According to DFT-r2SCAN, interstitial N in diamond cubic Si (Fd-3m) (charge -1, C2 symmetry, local vibrational mode: the 2nd highest of 2) has a harm. freq. of 666 cm⁻¹, a vibrational wavenumber in the harmonic approximation using a cell with 64 sites and a single k point of 679 cm⁻¹ and a ν̃_harm (¹⁴N → ¹⁵N at the defect's N) of 662 cm⁻¹. At the r2SCAN+rVV10 level, the reaction OH* + AcOH → OAc* + H2O (AcOH = acetic acid) on methyl-terminated amorphous SiO2 with residual OH (2.8 Si-CH3 and 1.4 OH per nm²), a model of SiOCH (1.45 nm² cell) (remark: this method missed its lab check on barriers; a lower, reacted state exists; one patch of a glass that a learned potential made; the slab may have a lower form) shows an energy barrier with respect to the adsorbed state of 0.83 eV. According to RPBE ΔSCF on r2SCAN+rVV10 geometries, a C atom (bonded to 3 H and N; one of 6 alike) of intact adsorbed ZrCp(NMe2)3 on clean Ir(111) (coverage 0.98 per nm²) (remark: its lab check passed, but had no case like this; at best metastable, as a reacted form is lower) has an E_B(C 1s) (E_F = 0, calibrated to one experimental line) of 285.23 eV. At the DFT-r2SCAN level, tetragonal (P42/nmc) Hf0.5Zr0.5O2 with Sc on 6.25% of the cation sites and compensating vacancies on 1.56% of the O sites (clamped to the polar phase's (111) plane at +2% biaxial strain, in its own lowest orientation, one quasi-random Hf15Zr15Sc2O63 cell) (remark: the same calculation in r2SCAN+rVV10 missed its lab check; the tetragonal cell is distorted, and is tetragonal only on average) shows a total energy difference with respect to the Pca2_1 ferroelectric film of 18.3 meV per formula unit. According to DFT-r2SCAN, an In atom (bonded to 6 O; to 5 O without the defect; 2.49 Å from the defect) at interstitial H (charge +1; as a hydroxyl; nearest metals In at 2.5 Å, In at 2.7 Å, In at 2.7 Å, In at 2.9 Å and In at 3.0 Å) in amorphous ternary oxide containing indium and gallium in a mole ratio of 3 to 1 (remark: such values missed their lab check, which had only other elements; a learned potential made the glass; includes a lasting rearrangement of the glass) has a quadrupole coupling constant C_Q of ¹¹⁵In of 178 MHz and a η (EFG) of 0.06. According to RPBE//r2SCAN+rVV10, the reaction CoCp(CO)2 → Co(CO)2* + C5H5* (CoCp(CO)2 = dicarbonyl(cyclopentadienyl)cobalt) on clean (100)-oriented TiN surface (1.16 nm² cell) (remark: r2SCAN+rVV10 missed its lab check on barriers; a higher saddle may lie on the way; a lower path may exist; the saddle may be that of another motion) has a ΔE_TS (vs. separated reactants) of 1.24 eV. According to r2SCAN+rVV10, the etch step *RuO3 + *F → RuO3F(g) (the Ru is an adatom, and takes F from the terrace) on Ru(0001) with 4.0 F per nm² on its terrace (1.01 nm² cell) (remark: not checked against measurements; other bonds change too; the open-shell product is less sure) has an overall reaction energy to the desorbed products of 6.04 eV and a desorption energy of the gas-phase product from its most stable adsorbed configuration found of 5.49 eV. At the scalar-relativistic Hartree-Fock level, a free pair of neutral calcium and zirconium atoms (lowest electronic state found, spin-unrestricted) (remark: unlike r2SCAN's) shows a difference between the numbers of majority- and minority-spin electrons at 0.25 Å of 4. According to HSE06 on r2SCAN geometries, an O atom (bonded to 1 In, 2 Ga and 1 Zn at 1.86 to 2.46 Å) in amorphous 1:3:6 indium-gallium-zinc oxide (defect-free, quenched sample 4) (remark: such values missed their lab check; a learned potential made the glass) has a C_Q (e²qQ/h) of ¹⁷O of 2.73 MHz. According to transition-state theory on RPBE with PBEsol's prefactor, a single Cu adatom at a B step (with a triangular microfacet), with Mn in every second site of its edge, of Cu(111) (remark: the same calculation in r2SCAN+rVV10 missed its lab check on barriers; the added element's arrangement is assumed; the prefactor is assumed, and may be tenfold off; only a scale, as the barrier is under 3 kT) has an exchange rate per path for step descent at 250 °C of 2e+11 s⁻¹ and an exchange rate per path for step descent at 400 °C of 3.3e+11 s⁻¹. According to rev-vdW-DF2, CH3CHCH* → CH2CHCH* + H* on the Al-terminated θ-CuAl2(001) surface (remark: not checked against measurements) has a reaction energy with each species adsorbed separately of 0.57 eV. At the r2SCAN ΔSCF on r2SCAN+rVV10 geometries level, a surface Si atom (bonded to 3 Co and 3 Si, and to N of the adsorbate; level with the adsorbate-free surface's top heavy atom) beside intact adsorbed tBuNH2 on clean Si-Co-Si trilayer-terminated CoSi2(111) (coverage 0.91 per nm²) (remark: its lab check passed, but had no case like this) shows an E_B(Si 2p3/2) (E_F = 0, calibrated to one experimental line) of 99.50 eV, a Si 2p3/2 binding energy shift relative to the substrate peak of 0.11 eV, an initial-state part of BE(Si 2p3/2) − BE(substrate Si 2p3/2) of 0.17 eV and a final-state contribution to the Si 2p3/2 core-level shift relative to the substrate peak of -0.06 eV. According to r2SCAN with HSE06 band edges, a tin dopant on a zinc site in rhombohedral GaInZnO4 (R3m) (in the growth that favours it most, with chemical potentials relative to the elements of 0 eV for Sn and -0.48 eV for Zn) (remark: not checked against measurements) has a formation energy at the VBM for charge state +2 of -4.86 eV and a midgap formation energy of -1.83 eV. At the r2SCAN+rVV10 level, the reaction N-H* + HfCpCl3 → N-HfCl3* + CpH (HfCpCl3 = trichloro(cyclopentadienyl)hafnium) on AlN(0001) with 0.75 ML NH2 + 0.25 ML NH3 on the surface Al atoms (1.00 nm² cell) (remark: not checked against measurements; the polar slab has an unscreened field) shows an energy of the adsorbed products relative to the separated reactants of -1.05 eV, a net reaction energy with reactants and products at infinite separation of -0.70 eV and an energy required to desorb the gaseous product of 0.35 eV. At the RPBE//rev-vdW-DF2 level, the reaction CH* → C* + H* on Ru/Si-terminated CsCl-type RuSi(110) (remark: not checked against measurements) shows a reaction energy with each species adsorbed separately of 0.61 eV. At the DFT-r2SCAN level, a Ga atom (with a share of the trapped electrons; neighbours O at 1.92, 1.93, 2.00 and 2.15 Å; nearest metal Ga at 2.44 Å; 1.85 Å from the defect) at an O vacancy (charge 0; the missing O was bonded to 3 Ga; nearest metals Ga at 1.5 Å, Ga at 1.8 Å, Ga at 2.1 Å, Ga at 3.2 Å and Ga at 3.5 Å) in amorphous ternary oxide containing indium and gallium in a mole ratio of 1 to 5 (remark: such values missed their lab check; a learned potential made the glass; the sign means little, as η is near 1) shows a nuclear quadrupole coupling constant C_Q of ⁷¹Ga of -25.6 MHz and a η (EFG) of 0.92. At the RPBE//rev-vdW-DF2 level, Al(Me-amd)(C2H5)2* dissociation into Al(Me-amd)(C2H5)* and C2H5* on Al/Ir-terminated IrAl(110) (Me-amd: N,N'-dimethylacetamidinate) (remark: the top lies below the separated reactants or products) shows a barrier height from the adsorbed reactant to the transition state of -0.13 eV and a transition-state energy relative to the gas-phase reactant of -0.15 eV. At the PBE0-D3(BJ) level, the gas-phase reaction Ni(dmae)2 → Ni(dmae) + dmae (dmae: 2-dimethylaminoethoxo) (remark: a ground state's spin is unsure) shows a Ni-O bond distance to the departing ligand in the reactant complex of 1.837 Å, a Ni-N bond distance to the departing ligand in the reactant complex of 1.954 Å, an overall Wiberg-Mayer bond order between the leaving ligand and the rest of the complex of 0.80, a Q_Bader(L), L = leaving ligand, reactant geometry of -0.50 e and a D_e (frozen fragment geometries) of 476 kJ/mol. At the harmonic transition-state theory on r2SCAN+rVV10//rev-vdW-DF2 level, the reaction CH3O* → CH3* + O* on Sc/Si-terminated ScSi(010) (axes c < a < b) (remark: the same calculation in rev-vdW-DF2 missed its lab check on barriers) shows a log₁₀ of the forward rate constant k_f (s⁻¹) at 200 °C of -3.8, a log₁₀ of the forward rate constant k_f (s⁻¹) at 300 °C of -0.7 and a log₁₀ of the forward rate constant k_f (s⁻¹) at 400 °C of 1.4. At the r2SCAN+rVV10//rev-vdW-DF2 level, the reaction AlClF2* → AlClF* + F* on Al-terminated Al3Ta(110) (remark: this method puts whole depositions too far uphill) shows a reaction energy with each species adsorbed separately of 0.89 eV. At the DFT-r2SCAN level, diffusion of interstitial hydrogen in hexagonal AlTa2C (P6_3/mmc) (at the highest saddle for diffusion within the (001) plane, H next to 2 Al and 1 Ta) shows a partial charge on hydrogen from Bader analysis of -0.91 e and a V_Bader(H) of 6.8 Å³. According to ωB97M-V/SMD//B3LYP-D4, the aqueous etch step in which OH⁻ breaks the Si-N bond of Si(OH)2-NH in silicon nitride modeled as the ring cluster Si(OH)2NH(SiH2NH)2 (3 further explicit waters, etchant at 1 mol/L, associative path) (remark: this method missed its lab check) has a free energy of the pre-reaction complex with respect to the isolated reactants at 25 °C of 0.0 kJ/mol, a ΔG of TS1 for Si-O bond formation at 25 °C with respect to the separate reactants of 45.3 kJ/mol, a Gibbs free energy of the intermediate (adduct) relative to the separated reactants at 25 °C of 28.0 kJ/mol, a G(TS2) − ΣG(isolated reactants) for Si–N bond breaking with 2 H transfers at 25 °C of 53.6 kJ/mol and a product-complex free energy at 25 °C, referenced to the free reactants of -47.4 kJ/mol. According to RPBE, diffusive transport of fluorine along the Σ3[1-10](111) symmetric tilt GB in molybdenum (bcc) (remark: the same calculation in r2SCAN missed its lab check) has an excess energy of F on a substitutional site over the most favorable F configuration there of 0.19 eV and an energy difference between interstitial F and the most stable state of F there of 0.00 eV. At the RPBE//r2SCAN+rVV10 level, the reaction BH3(g) → BH2* + H* (dissociative adsorption) at the two atoms of one dimer (bare Ge and bare Ge) on biaxially strained (−3.0%) clean Ge(001)-(2×1) (2.41 nm² cell) (remark: r2SCAN+rVV10 missed its lab check on barriers; other bonds change too) shows an activation energy of the reverse reaction of 0.15 eV. At the transition-state theory on r2SCAN+rVV10 level, the reaction C6H5S* + H* → PhSH at a full inhibitor layer of benzenethiol (bound by PhSH + OH* → C6H5S* + H2O; 4.2 per nm²) on non-crystalline HfO2 with 6.7 surface OH groups per square nanometer (1.19 nm² cell) (remark: this method missed its lab check on layers' densities and losses; one patch of a glass that a learned potential made) shows a k_B T² d ln k_fwd/dT at 250 °C of 0.41 eV, a log10(A/s⁻¹) for the forward reaction at 250 °C of 13.0, a log10 of the forward rate coefficient in s⁻¹ at 250 °C of 9.0, a log10 k_r (reverse reaction, k_r in s⁻¹) at 250 °C of 10.5, an E_a,des of the gaseous product at 250 °C (Arrhenius) of 1.12 eV and a lg(A/s⁻¹), desorption of the gaseous product, T = 250 °C of 18.1. At the DD-PBE0 on HSE06 geometries level, a missing aluminum atom in θ-Al2O3 (charge +1, spin 1, on the Al site with 4 O at a mean 1.77 Å, about C1 symmetry) (remark: the state is in doubt) shows a total spin-up minus spin-down population of the Al atoms of -0.01 electrons and a total spin-up minus spin-down population of the O atoms of 2.01 electrons. At the DFT-HSE06 level, Hf0.5Zr0.5O2 with the monoclinic P21/c structure, Y acceptors on 6.25% of the cation sublattice, O-site vacancies (1.56%) providing charge compensation (stress-free, one quasi-random Hf15Zr15Y2O63 cell) (remark: not checked against measurements) shows an average high-frequency dielectric constant ε_∞ of 4.31. At the RPBE//rev-vdW-DF2 level, the elementary step *SiI3OC(CH3)(CHC(CH3)(O)) → *acac + *SiI3 over NiSi2(111) (Si-terminated) (acac: acetylacetonate) (remark: a lower, chelated state may have been missed; only an estimate, as no saddle converged) shows a barrier height from the adsorbed reactant to the transition state of 0.98 eV. According to DFT-HSE06, substitutional N on the O site in amorphous In-Zn-O (In:Zn = 2:1) (remark: a learned potential made the glass; not checked against measurements, and a related check on crystals missed) has a std. dev. of ΔE_r among sites (O vacancy filling, reactant ½N2, charge state +2 to -1, Fermi level at the CB minimum) of 0.93 eV. At the r2SCAN+rVV10 level, HfCl4 on unterminated 4H-SiC(11-20) (coverage 0.93 per nm², intact) shows a net charge of the adsorbed species by Bader partitioning of -0.30 e and a vacuum-level change caused by the adsorbate of -0.13 eV. At the DFT (LDA) level, Ca-doped SrTiO3 perovskite (3 Ca replacing Sr per 8 f.u.) (one quasi-random cell, stress-free) (remark: not checked against measurements; the perovskite cell's tilts and polarity may come from its cation order) shows an E − 0.625 E(perovskite SrTiO3) − 0.375 E(perovskite CaTiO3) of 68.9 meV per formula unit. According to DFT-r2SCAN, a Ga atom (neighbours O at 1.84, 1.86, 1.86 and 1.97 Å; nearest metal Ga at 2.85 Å; 4.83 Å from the defect) at an O vacancy (charge +1; the missing O was bonded to 3 Ga; nearest metals Ga at 1.8 Å, Ga at 2.1 Å, Ga at 2.6 Å, Ga at 3.1 Å and Ga at 3.1 Å) in amorphous ternary oxide containing gallium and zinc in a mole ratio of 5 to 1 (remark: a learned potential made the glass; this form is never the stable one in HSE06) has a s-like net spin within the atom's PAW radius of 0.001 electrons, an atomic p spin population (PAW sphere) of 0.001 electrons and a d contribution to the atomic spin moment inside the PAW sphere of 0.001 electrons.